At the ωB97M-V/C-PCM//B3LYP-D4 level, the aqueous-phase reaction between H2SO4 and Si(OH)(NHSiH3)3 giving Si(OH)(NHSiH3)2(OS(O)2(OH)) and SiH3(NH2) (pure water as a continuum only, non-dissociated solutes at 1 mol/L) (remark: checked against only a few measurements) shows a Gibbs free energy change for the reaction at 25 °C of -48.5 kJ mol⁻¹.

At the r2SCAN-D4/SMD//B3LYP-D4 level, the reaction of Si(OH)3(OSiF(OH)2) with HCl in water to yield SiFCl(OH)2 and Si(OH)4 (pure water as a continuum only, non-dissociated solutes at 1 mol/L) (remark: checked against only a few measurements) shows a Gibbs free energy change for the reaction at 25 °C of 17.5 kJ mol⁻¹.

At the ωB97M-V/C-PCM//B3LYP-D4 level, the aqueous-phase conversion of CH3COOH and Si(NH2)3(N(SiH3)2) to Si(NH2)3(OC(O)(CH3)) and SiH3(NHSiH3) (pure water as a continuum only, non-dissociated solutes at 1 mol/L) (remark: checked against only a few measurements) shows a Gibbs free energy change for the reaction at 25 °C of -28.6 kJ mol⁻¹.

At the ωB97M-V/C-PCM//B3LYP-D4 level, the process H2O2 + Si(SiH3)2(OSiH3)2 → H2O + Si(SiH3)(OSiH3)3 in the aqueous phase (pure water as a continuum only, non-dissociated solutes at 1 mol/L) (remark: checked against only a few measurements) shows a Gibbs free energy change for the reaction at 25 °C of -550.9 kJ mol⁻¹.

At the r2SCAN-D4/SMD//B3LYP-D4 level, the process H2O2 + GeH2(OH)(SiH3) → H2O + GeH2(OOH)(SiH3) in the aqueous phase (pure water as a continuum only, non-dissociated solutes at 1 mol/L) (remark: checked against only a few measurements) shows a Gibbs free energy change for the reaction at 25 °C of 3.2 kJ mol⁻¹.

At the DLPNO-CCSD(T)/CBS//B3LYP-D4 plus ωB97M-V/SMD solvation level, the process HF + Si(OH)2(OSiH3)2 → SiH3(OH) + SiF(OH)2(OSiH3) in the aqueous phase (pure water as a continuum only, non-dissociated solutes at 1 mol/L) (remark: checked against only a few measurements; the continuum hydrates HF too weakly) shows a Gibbs free energy change for the reaction at 25 °C of -25.6 kJ mol⁻¹.

According to r2SCAN-D4/SMD//B3LYP-D4, the process CH3C(O)OOH + SiH2(OH)(SbH2) → CH3COOH + SiH2(OH)(OSbH2) in the aqueous phase (pure water as a continuum only, non-dissociated solutes at 1 mol/L) (remark: checked against only a few measurements) has a Gibbs free energy change for the reaction at 25 °C of -408.2 kJ mol⁻¹.

At the PBE0-D3(BJ)/SMD//B3LYP-D4 level, the aqueous reaction Si(OH)2(OSiH3)(CH2CH3) + H2O → Si(OH)3(CH2CH3) + SiH3(OH) (undissociated molecules at 1 mol/L in pure water, no explicit solvent) (remark: checked against only a few measurements) shows a Gibbs free energy change for the reaction at 25 °C of 7.0 kJ mol⁻¹.